Calculated properties

When NH3 adsorbed on a full inhibitor layer of (dimethylamino)trimethylsilane (bound by SiMe3(NMe2) + H* → SiC3H9* + C2H7N; 0.7 per nm²) on methyl-terminated amorphous SiO₂ with residual OH (2.8 Si-CH₃ and 1.4 OH per nm²), a model of SiOCH (1.45 nm² surface unit cell, gas-phase pressure of 10 Pa) is calculated with transition-state theory on HSE06-D3(BJ)//r2SCAN+rVV10 (remark: r2SCAN+rVV10 missed its lab check on layers' densities and losses; one patch of a glass that a learned potential made; the slab may have a lower form), the common logarithm of the fraction of sites occupied by the intact molecule at equilibrium at 250 °C, disregarding reactions is -6.9.